Simulation summary

RPBE//r2SCAN+rVV10 run on adsorbate-free Ru(0001), reaction Ti(NMe2)3* → Ti(NMe2)2* + NMe2* (further dissociation; following Ti(NMe2)4 → Ti(NMe2)3* + NMe2*; the grafted Ti is bonded to three Ru of the surface), surface cell area 1.01 nm² (remark: not checked against measurements) finished: ΔE_rxn = 0.56 eV, ΔEr to the product at the lowest-energy site found = 0.04 eV
PBE0-D3(BJ) on r2SCAN+rVV10 geometries run on densified form of amorphous SiO2, reaction Si-O + HF → Si-F + H-O of one molecule with one Si-O bond, for one representative 1.63 Å Si–O bond, attacked Si coordinated by 4 O, leaving O by 2 Si, Si–O–Si angle 131° (remark: the same calculation in r2SCAN+rVV10 missed its lab check on reaction energies; the glass is a bond-switching model) finished: energy of the product minus that of the free molecule plus the empty glass = 0.49 eV
RPBE//rev-vdW-DF2 run on MoF5* + B* → MoF4* + BF* on Mo(110) (remark: this method puts whole depositions too far uphill) finished: ΔE_rxn (species adsorbed separately) = -1.00 eV
optB88-vdW//rev-vdW-DF2 run on reaction Ir(Me-amd)* + O* → Ir* + CH3NC(CH3)(O)NCH3* on Ir(111), Me-amd: N,N'-dimethylacetamidinate (remark: this method puts whole depositions too far uphill) finished: ΔE_rxn (species adsorbed separately) = 1.20 eV
optB88-vdW//r2SCAN+rVV10 run on amorphous Al2O3 with 7.2 OH per 100 Å² of surface, reaction O-H* + SiMe2(C2H4CF3)(NMe2) → O-SiMe2(C2H4CF3)* + HNMe2 (SiMe2(C2H4CF3)(NMe2) = (dimethylamino)dimethyl(3,3,3-trifluoropropyl)silane), 1.11 nm² surface unit cell (remark: not checked against measurements; one patch of a glass that a learned potential made; the gaseous product is hardly bound there; the slab has a lower form) finished: energy of the adsorbed products relative to the separated reactants = -0.78 eV
optB88-vdW//r2SCAN+rVV10 run on amorphous HfO2 with 6.7 OH per 100 Å² of surface, reaction OH* + PhCOOH → C7H5O2* + H2O (PhCOOH = benzoic acid), 1.19 nm² surface unit cell (remark: not checked against measurements; one patch of a glass that a learned potential made; other bonds change too) finished: ΔE, separated reactants → separated products = 0.04 eV, byproduct desorption energy, E_des = 1.65 eV
r2SCAN+rVV10//rev-vdW-DF2 run on the reaction Sc(Me-amd)(Cp)* → Sc(Cp)* + Me-amd* on Al/Sc-terminated Al3Sc(111), Me-amd: N,N'-dimethylacetamidinate (remark: this method puts whole depositions too far uphill) finished: ΔE_rxn (species adsorbed separately) = 0.53 eV
rev-vdW-DF2//r2SCAN+rVV10 run on Si(100)-(2×1) surface with one NH2 and one H per dimer and all NH2 groups aligned on one side of the row, reaction Si-H* + SiMe3(NMe2) → Si-SiMe3* + HNMe2 (SiMe3(NMe2) = (dimethylamino)trimethylsilane), 1.18 nm² surface unit cell (remark: not checked against measurements) finished: energy of the adsorbed products relative to the separated reactants = -0.30 eV, ΔE, separated reactants → separated products = 0.08 eV, byproduct desorption energy, E_des = 0.38 eV
r2SCAN+rVV10//rev-vdW-DF2 run on reaction MoH2(Cp)* → MoH2* + (Cp)* on Si-terminated hexagonal MoSi2(10-11) (remark: this method puts whole depositions too far uphill; the surface itself rearranges; an adsorbed atom has sunk below the surface) finished: ΔE_rxn (species adsorbed separately) = 2.18 eV